Simulation summary

| Formula | Space group | Case | Theory | Remark | Result |
|---|---|---|---|---|---|
| Si(100)-(2×1), with one H on each dimer atom | - | reaction Si-H* + SiHCl3 → Si-Cl* + SiH2Cl2 (ligand's swap with surface hydrogen), 1.18 nm² cell | r²SCAN+rVV10 | its k-points omit Γ, so the gap may be too wide | lowest unoccupied level of the slab (after the step, with any gaseous product gone, relative to vacuum) -3.78 eV |
| HF2⁻-induced splitting of the Y–O bond in a water-solvated yttrium silicate cluster (Y(OH)2(H2O)-OSi(OH)3) | - | 3 additional explicit waters, etchant concentration 1 mol/L, via initial coordination of the entering group to the metal | PBE0-D3(BJ)/SMD//B3LYP-D4 | this method missed its lab check; includes the metal's uptake of water; the metal may hold too few waters; forms with a further bridge, which can be much lower, were left out | Gibbs energy of the third intermediate relative to the separated reactants (with the bond whole and a new group other than water on the metal, 25 °C) -85.7 kJ/mol; Gibbs energy of the fourth transition state relative to the separated reactants (Y-O breaks, 25 °C) -62.5 kJ/mol; Gibbs energy of the product complex relative to the separated reactants (25 °C) -71.4 kJ/mol |
| BNB/Ir(211) adsorption system | - | - | optB88-vdW//rev-vdW-DF2 | the same calculation in rev-vdW-DF2 missed its lab check | formation energy (against BH3(g), NH3(g) and H2(g)) -3.34 eV |
| monoclinic hafnium dioxide | P2_1/c, monoclinic | manganese incorporated on the hafnium sublattice, μ_tot(q = -1) = 4 μB, μ_tot(q = -2) = 5 μB | DD-r²SCAN | such values missed their lab check | vertical emission energy if radiative (electron capture at charge -1) 1.79 eV; vertical photoionization energy (electron release from charge -2) 4.86 eV |
| α-cristobalite SiO2(101) with an F coverage of 4.9 nm⁻² | - | reaction Si* + F* + SiI4(g) → SiI* + SiFI3(g) at a top Si atom (originally bonded to 3 O and 1 F), lateral cell area of 1.63 nm² | HSE06-D3(BJ)//r²SCAN+rVV10 | not checked against measurements | reaction energy of the ligand's uptake 0.16 eV |
| the gas-phase dissociative electron attachment e⁻ + TaF5(CO) → TaF4(CO) + F⁻ | - | - | B2GP-PLYP-D3(BJ)//ωB97X-D3(BJ) | not checked against measurements | thermochemical threshold energy at 0 K 2.66 eV |
| amorphous In-Ga-Zn-O (In:Ga:Zn = 1:1:2) | - | Ga atom (neighbours O at 1.82, 1.82, 1.87 and 1.88 Å; nearest metal Zn at 3.04 Å; 3.81 Å from the defect) at an O vacancy (charge +1; the missing O was bonded to 1 In, 1 Ga and 2 Zn; nearest metals In at 1.6 Å, Zn at 2.3 Å, Zn at 2.5 Å, Ga at 2.7 Å and Zn at 3.5 Å) | DFT (r2SCAN) | a learned potential made the glass; this form is never the stable one in HSE06 | net s spin on the atom (in its PAW sphere) -0.001 electrons; net p spin on the atom (in its PAW sphere) -0.002 electrons; net d spin on the atom (in its PAW sphere) 0.001 electrons |
| amorphous InGaZnO4 of low density (5.53 g/cm³) | - | O atom (bonded to 1 In and 2 Ga; 2.81 Å from the defect) at interstitial H (charge +1; as a hydroxyl; nearest metals Ga at 2.4 Å, In at 2.7 Å, Ga at 2.8 Å, Zn at 2.9 Å and Ga at 2.9 Å) | DFT (r2SCAN) | not checked against measurements; a learned potential made the glass; without the cell's charged background, about 0.2 eV higher per unit of positive charge; with the core hole its sign may differ | initial-state O 1s binding-energy shift (relative to its element's mean in the defect-free film) 0.06 eV; initial-state O 1s binding-energy shift (relative to the same atom without the defect) -0.01 eV |
| CH3CCH/Cu(111) adsorption system | - | - | rev-vdW-DF2 | this method missed its lab check | adsorption energy (negative if bound) -1.36 eV; formation energy (against CH4(g) and H2(g)) 3.47 eV |
| CH2CC adsorbed on O-precovered Ru(0001) with 3.9 O atoms per nm² | - | simulation cell of 1.02 nm² in the surface plane | rev-vdW-DF2 | this method missed its lab check on clean surfaces | formation energy (against CH4(g) and H2(g)) 3.46 eV; change in adsorption energy from the clean surface (positive if weaker) 0.47 eV |
| nickel monosilicide | Pnma, orthorhombic | F trapped at a vacancy of Ni, F coordinated by 2 Si, vacancy formation energy included, F referenced to F2 gas and removed Ni to elemental Ni | PBEsol on rescaled r²SCAN geometries | not checked against measurements | solution energy (without zero-point energy) 0.91 eV; solution energy (with zero-point energy from r2SCAN) 0.93 eV |
| amorphous Si3N4 with 4.3 NH2 and 4.3 NH per 100 Å² of surface | - | reaction N-H* + Ru(acac)3 → N-Ru(acac)2* + Hacac (Ru(acac)3 = tris(acetylacetonato)ruthenium) at a full inhibitor layer of acetic acid (bound by AcOH + NH2* → C2H3O2* + NH3; 4.3 per nm²), A = 1.16 nm², P = 10 Pa | transition-state theory on HSE06-D3(BJ)//r²SCAN+rVV10 | not checked against measurements; from a constrained structure, not a true saddle; its edge-sharing tetrahedra may be unusually reactive; one patch of a glass that a learned potential made; the slab has a lower form; with estimated vibrations | log10 of the reaction probability per collision (250 °C) -39.8 |
| pristine Co(0001) | - | surface Co atom (bonded to 9 Co, and to B of the adsorbate; level with the adsorbate-free surface's top heavy atom; one of 3 alike) beside reacted BCl3 (split into BCl (on Co) and 2 × Cl (on Co)), adsorbate coverage of 1.19 per nm² | RPBE ΔSCF on r²SCAN+rVV10 geometries | its lab check passed, but had no case like this; other products may be lower; about the mean of a spin-split line | core-level Co 2p3/2 binding-energy shift (relative to the substrate's own line) -0.10 eV |
| cyclo[CH2CH2CH2CH2CH2]* → cyclo[CH2CH2CH2CH2CH]* + H* on the Al-terminated (100) surface of RuAl | - | - | harmonic transition-state theory on rev-vdW-DF2 | this method missed its lab check on barriers | log10 of the forward rate constant in s⁻¹ (200 °C) 0.1; log10 of the forward rate constant in s⁻¹ (300 °C) 2.1; log10 of the forward rate constant in s⁻¹ (400 °C) 3.5; log10 of the backward rate constant in s⁻¹ (300 °C, per site at unit coverages) 2.3; log10 of the reaction probability per collision from the gas (300 °C) -10.1 |
| the reaction SiI2OC(CH3)(CHC(CH3)(O))* → acac* + SiI2* on Si-terminated IrSi(011) (axes b < a < c) | - | acac: acetylacetonate | rev-vdW-DF2 | this method missed its lab check | activation barrier from the adsorbed reactant 1.16 eV |
| gas-phase abstraction Ru(cymene)(tmm) + OH → Ru(cyclo[C(C(CH3)2)CHCHC(CH3)CHCH])(tmm) + H2O | - | cymene: p-cymene, tmm: trimethylenemethane | ωB97M-V//ωB97X-D3(BJ) | this method missed its lab check on transition metals' reaction enthalpies | reaction enthalpy at 298 K -120.4 kJ/mol; Gibbs energy of reaction at 100 °C and 1 bar -124.4 kJ/mol; Gibbs energy of reaction at 200 °C and 1 bar -125.3 kJ/mol; Gibbs energy of reaction at 300 °C and 1 bar -126.3 kJ/mol; Gibbs energy of reaction at 400 °C and 1 bar -127.3 kJ/mol |
| H-containing amorphous SiBCN (8 at.% H, simulated as Si28B24N54C8H10) | - | one Ar atom, at one cell's bottleneck, in a ring of 3 Si, 4 B, 1 C and 6 N atoms, centred 1.37 Å from the nearest atom of the undisturbed glass, closest contact Ar to H 2.17 Å, at the transition state | r²SCAN+rVV10 | the glass is a bond-switching model | harmonic wavenumber of the guest with the glass held still (highest mode) 310 cm-1; harmonic wavenumber of the guest with the glass held still (2nd highest mode) 210 cm-1 |
| BBB adsorbed on Si-terminated MnP-type RhSi(011) (axes b < a < c) | - | - | rev-vdW-DF2 | - | net Bader charge on the adsorbate -1.07 e; work function change on adsorption (one adsorbate per 1.58 nm²) 0.12 eV; highest harmonic wavenumber of the adsorbate 1075 cm-1 |
| gas-phase reaction Rh(C5Me5)(CO)2 + H2 → RhH(CO)2 + C5Me5H | - | - | r²SCAN-D4//PBE0-D3(BJ) | not checked against measurements | reaction enthalpy at 298 K 190.3 kJ/mol |
| reaction Ir(Me-amd)(CO)2(g) + 1/2 [AlI3]2(g) → IrAl(s) + CH3NC(CH3)NCH2(g) + 2 CO(g) + 1/2 H2(g) + 3/2 I2(g) | - | Me-amd: N,N'-dimethylacetamidinate | rev-vdW-DF2 | this method missed its lab check, putting depositions too far uphill | electronic reaction energy 3.95 eV; reaction free energy with each gas at 1 bar (200 °C) 1.42 eV; reaction free energy with each gas at 1 bar (300 °C) 0.97 eV; reaction free energy with each gas at 1 bar (400 °C) 0.52 eV |
| titanium(III) nitride | Fm-3m, cubic | under negative hydrostatic pressure | RPBE | - | hydrostatic tensile stress (at 0.8% mean linear strain) 5.97 GPa; hydrostatic tensile stress (at 2% mean linear strain) 13.7 GPa; hydrostatic tensile stress (at 4% mean linear strain) 23.9 GPa |
| elementary step Al(CH3)3I* → Al(CH3)2I* + CH3* on Al3Sc(111) with mixed Al/Sc termination | - | - | optB88-vdW//rev-vdW-DF2 | this method puts whole depositions too far uphill; an adsorbate has partly split | reaction energy (each species adsorbed separately) -0.33 eV |
| H-capped germanium (100)-(2×1) surface, one H on each atom of the dimers | - | reaction Ge-H* + SiH2Cl2 → Ge-Cl* + SiH3Cl, A = 1.28 nm², P = 10 Pa | transition-state theory on optB88-vdW//r²SCAN+rVV10 | r2SCAN+rVV10 missed its lab check on sticking probabilities | Arrhenius activation energy of the reaction from the adsorbed state (250 °C) 1.16 eV; log10 of the rate constant of the reaction from the adsorbed state in s⁻¹ (250 °C) 1.2; log10 of the reverse rate constant in s⁻¹ (250 °C) 1.7; log10 of the reaction probability per collision (250 °C) -12.0 |
| amorphous Si36N22C28H54 (SiCN:H, [H] = 39 at.%) | - | reaction Si-H + HF → Si-F + H2 of one molecule with one Si-H bond, at a representative 1.5 Å Si–H bond, with the attacked Si coordinated by 1 H, 1 N and 2 C, and the leaving H by 1 Si | r²SCAN+rVV10 | not checked against measurements; the glass is a bond-switching model | energy of the molecule beside the bond before it reacts (relative to the free gas and the empty glass) -0.40 eV |
| gallium monophosphide | - | oxygen at an interstitial site, -2 charge state, excluding phonon scattering by free carriers | HSE06 (partly with r²SCAN force constants) + T-matrix and Boltzmann transport | the same calculation in r2SCAN missed its lab check on dopants that give free carriers; the defect's scattering is probably a little low | threshold defect concentration (lowering the lattice thermal conductivity at 300 K by 10%) 2.6e+18 cm⁻³; threshold defect concentration (lowering the lattice thermal conductivity at 300 K by 50%) 4.1e+19 cm⁻³ |
| gas-phase reaction MoOBr2 → MoOBr + Br | - | - | a collision-limit estimate on r²SCAN-D4//PBE0-D3(BJ) with Lindemann falloff | not checked against measurements | log10 of an upper bound on the rate constant in s⁻¹ (300 °C, in 100 Pa of N2) -20.7 |
| aqueous conversion of [NbO(C2H4NO2)(OH)2(H2O)] (distorted octahedral, singlet, ligand bound by 1 amine N and 1 carboxyl O) to [NbO(C2H5NO2)(OH)3(H2O)] (octahedral, singlet, ligand bound by 1 carboxyl O, protonated at amine N) | - | balanced by liquid water; ligand, in any protonation state: glycinate | PBE0-D3(BJ)/SMD//B3LYP-D4 with no outer waters | not checked against measurements | standard Gibbs energy change at 25 °C 22.8 kJ/mol |
| diamond (carbon) | - | vacancy, charge +1, spin 1/2, about C2v symmetry, nucleus: C with 3 C at 1.49 Å, 2.72 Å from the atom with the most spin, mean of 2 alike | r²SCAN on HSE06 geometries | - | net spin on the atom (in its Voronoi cell) -0.131 electrons |
| Mo(C6H6)* → Mo* + C6H6* on Mo(110) with 10.7 preadsorbed O atoms per nm² | - | simulation cell of 1.12 nm² in the surface plane | harmonic transition-state theory on optB88-vdW//rev-vdW-DF2 | the same calculation in rev-vdW-DF2 missed its lab check on clean surfaces' barriers; the layer has a lower arrangement that the search missed; only an estimate, as no saddle converged | log10 of the forward rate constant in s⁻¹ (200 °C) -8.2; log10 of the forward rate constant in s⁻¹ (300 °C) -4.4; log10 of the forward rate constant in s⁻¹ (400 °C) -1.8 |
| ZrO2, tetragonal, S.G. P42/nmc, N on 3.12% of anion sites, compensating O vacancies on 1.56% of O sites | - | lattice-matched to the (111) plane of the polar phase at 0% biaxial strain, in its own lowest-energy orientation, Zr32O61N2 supercell | DFT-PBEsol | the same calculation in r2SCAN+rVV10 missed its lab check | mean static permittivity (at fixed strain) 46.3; static permittivity normal to the film (at fixed strain, with its fourfold axis at about 55° to the film's normal) 45.4; lowest principal static permittivity (at fixed strain) 21.3; middle principal static permittivity (at fixed strain) 58.2; highest principal static permittivity (at fixed strain) 59.3 |
| the reaction SiBr* → Br* + Si* on Si-terminated C49-TiSi2(021) (axes a < c < b) | - | - | harmonic transition-state theory on rev-vdW-DF2 | this method missed its lab check on barriers | log10 of the forward rate constant in s⁻¹ (200 °C) 6.5; log10 of the forward rate constant in s⁻¹ (300 °C) 7.6; log10 of the forward rate constant in s⁻¹ (400 °C) 8.3; log10 of the backward rate constant in s⁻¹ (300 °C, per site at unit coverages) 5.5 |
| clean bixbyite In2O3(111) surface | - | C atom (in C2H5S; bonded to 3 H and C) of reacted EtSH (split into C2H5S (on In) and H (on O)), adsorbate coverage of 0.56 per nm² | r²SCAN ΔSCF on r²SCAN+rVV10 geometries | its lab check passed, but had no case like this; other products may be lower | core-level C 1s binding energy (from the vacuum level of the adsorbate-free surface, calibrated to one measured line) 290.11 eV |